monoclinic InGaZnO<sub>4</sub> (#10), complex of N replacing O and Sn replacing In (N<sub>O</sub>–Sn<sub>In</sub>), Ga and Zn ordered in rows, charge 0, on the O site with 1 Ga at 1.94 Å and 3 In at 2.21 to 2.23 Å and the In site with 6 O at 2.17 to 2.23 Å, atom: Ga with 4 O at 1.90 to 2.25 Å and 1 N at 1.92 Å, 1.9 Å from the defect by r2SCAN ΔSCF (remark: such values missed their lab check, which had only other elements) -> binding-energy shift of the Ga 2p photoemission peak from its position in the defect-free material -0.31 eV, initial-state component of the gallium 2p XPS chemical shift, referenced to the defect-free host -0.18 eV, final-state contribution to the Ga 2p core-level shift relative to the perfect crystal -0.13 eV
amorphous MoO<sub>3</sub> with 4.1 OH/nm² (model of the native oxide on Mo), reaction O-H* + HfCpCl3 → O-HfCl3* + CpH (HfCpCl3 = trichloro(cyclopentadienyl)hafnium), surface cell area 1.46 nm² by rev-vdW-DF2//r2SCAN+rVV10 (remark: not checked against measurements; one patch of a glass that a learned potential made) -> energy of the adsorbed products relative to the separated reactants -0.43 eV, reaction energy between isolated reactants and isolated products -0.10 eV, reaction energy from the separated reactants to the separated products, with the surface annealed -0.32 eV, gaseous product desorption energy 0.33 eV
gas-phase reaction MoBr → Mo + Br by a collision-limit estimate on CCSD(T)//PBE0-D3(BJ) (remark: not checked against measurements) -> log10 of the upper limit to the high-pressure-limit rate constant (s⁻¹) at 200 °C -19.9, log10 of the upper limit to the high-pressure-limit rate constant (s⁻¹) at 300 °C -14.0, log10 of the upper limit to the high-pressure-limit rate constant (s⁻¹) at 400 °C -9.8
amorphous Al2O3 with 7.2 F per nm², reaction AlCl* + 2 F* → Al vacancy + AlF2Cl(g) at a top Al atom (originally bonded to 2 O and 2 F), 1.11 nm² cell by rev-vdW-DF2//r2SCAN+rVV10 (remark: not checked against measurements; one patch of a glass that a learned potential made; the surface is metastable, as it has a lower form) -> etch product desorption energy 2.75 eV
free pair of neutral germanium and tungsten atoms, lowest electronic state identified by scalar-relativistic r2SCAN -> energy difference ΔE between the second-lowest and lowest electronic configurations found at a separation of 0.9 Å 0.95 eV, energy difference ΔE between the second-lowest and lowest electronic configurations found at a separation of 1 Å 0.12 eV, energy difference ΔE between the second-lowest and lowest electronic configurations found at a separation of 1.1 Å 0.63 eV, energy difference ΔE between the second-lowest and lowest electronic configurations found at a separation of 1.2 Å 0.40 eV, energy difference ΔE between the second-lowest and lowest electronic configurations found at a separation of 1.3 Å 0.06 eV, energy difference ΔE between the second-lowest and lowest electronic configurations found at a separation of 1.8 Å 0.47 eV
AlH<sub>2</sub>Cl/Ir(111) by optB88-vdW//rev-vdW-DF2 (remark: the same calculation in rev-vdW-DF2 missed its lab check; a bond is so stretched that an adsorbate may be little more than its pieces) -> E<sub>ads</sub> (negative if bound) -3.97 eV, formation energy, ΔE<sub>form</sub>, using solid Al, HCl gas and H<sub>2</sub> gas as references -4.36 eV
inward diffusion of H at the Ru/Si-terminated CsCl-type RuSi(110) surface, H coverage 1.4 atoms/nm², from the most stable surface site to the most stable subsurface site up to 2.15 Å deep, tunneling neglected by RPBE + harmonic transition-state theory on rescaled rev-vdW-DF2 geometries and vibrations (remark: not checked against measurements) -> log₁₀(k/s⁻¹) at 200 °C 1.4, log₁₀(k/s⁻¹) at 300 °C 3.5, log₁₀(k/s⁻¹) at 400 °C 4.9
free pair of neutral manganese and cadmium atoms, lowest-energy state found, μ > 0 for Cd(δ+) polarity by scalar-relativistic r2SCAN -> μ at 0.7 Å separation 0.44 D, μ at 0.8 Å separation 0.74 D, μ at 0.9 Å separation 0.85 D, μ at 1 Å separation 0.66 D, μ at 1.1 Å separation -2.70 D, μ at 1.2 Å separation -0.57 D
single In atom on freestanding pristine monolayer HfSe<sub>2</sub> in the 1T phase by rev-vdW-DF2 on r2SCAN+rVV10 geometries (remark: the same calculation in r2SCAN+rVV10 missed its lab check) -> binding energy at the most stable site, relative to the free atom (positive = bound) 2.21 eV
Zn at the Cu(111)/TiN(111) coincidence interface with Ti-terminated TiN, 0.66 nm² of interface per solute atom, surface cell ratio 4:3, relative rotation 30°, residual TiN strain -2.4% / -2.4% by RPBE (remark: not checked against measurements; an idealized interface, with no sites tried inside the TiN) -> solute segregation energy to the lowest-energy site from a substitutional site in bulk Cu (negative if bound) -0.07 eV
cubic Al<sub>3</sub>Sc (#221), Ru substituting for Sc at the (111) antiphase boundary, fault vector 1/2[1-10] by r2SCAN (VASP) (remark: not checked against measurements; the reference site may not be converged; a lower structure may be missing) -> E<sub>seg</sub> at the site nearest the fault plane, negative for binding -1.000 eV, change in the fault energy per 1% of sites (of the Sc sites, estimated for a dilute random solution) -11.8 mJ/m²
Ru(0001), with a full layer of H in fcc hollows, surface Ru atom (bonded to 4 H and 9 Ru; 0.1 Å above the adsorbate-free surface's top heavy atom) beside intact adsorbed O3, coverage 0.99 per nm² by RPBE ΔSCF on r2SCAN+rVV10 geometries (remark: at best metastable, as a reacted form is lower; a bond of the surface opens) -> Ru 3d5/2 core-level binding energy (CLBE, Fermi-level reference, aligned to one measured peak) 279.99 eV, Ru 3d5/2 BE shift from the substrate signal -0.01 eV
a-Si<sub>3</sub>N<sub>4</sub> with 4.3 NH<sub>2</sub>/nm² and 4.3 NH/nm², reaction N-H* + SnCl4 → N-SnCl3* + HCl, lateral cell area 1.16 nm², under 10 Pa of gas by transition-state theory on r2SCAN+rVV10 (remark: not checked against measurements; its edge-sharing tetrahedra may be unusually reactive; one patch of a glass that a learned potential made; the slab has a lower form) -> Arrhenius activation energy for desorption of the gaseous product at 250 °C 0.34 eV, log₁₀ of the Arrhenius prefactor for desorption of the gaseous reaction product, in s⁻¹, at 250 °C 14.8, base-10 logarithm of the product desorption rate constant in s⁻¹ at 250 °C 11.6
gas-phase ion-pair formation e⁻ + GaH(OMe)2 → GaH(OMe)⁺ + OCH3⁻ + e⁻ by r2SCAN-D4//ωB97X-D3(BJ) (remark: not checked against measurements) -> thermochemical threshold at 0 K 9.43 eV
one Co atom on free-standing monolayer h-BN with a four-atom hole (one N and its three neighbours) whose 6 rim atoms are replaced by O, where it lands, in a periodic sheet of 68 atoms by r2SCAN+rVV10 -> energy of the highest occupied state referenced to the atom-side vacuum level -3.29 eV, ε<sub>LUMO</sub> relative to E<sub>vac</sub> on the atom's side -1.81 eV
Mo(110) (clean surface), reaction Hf(NMe2)4 → C8H23HfN4* + H* (by C-H scission; Hf(NMe2)4 = tetrakis(dimethylamido)hafnium) at a full inhibitor layer of ethanol (bound by EtOH → C2H5O* + ½ H2; 5.9 per nm²), lateral cell area 1.54 nm², under 10 Pa of gas by transition-state theory on r2SCAN+rVV10 (remark: not checked against measurements; an unconfirmed saddle; assumes that the H is carried off; with estimated vibrations) -> log10 of the net rate per site in s⁻¹ at 150 °C, for this reaction in the absence of competing ones -15.4, log10 of the net rate per site in s⁻¹ at 250 °C, for this reaction in the absence of competing ones -13.7, log10 of the net rate per site in s⁻¹ at 350 °C, for this reaction in the absence of competing ones -12.4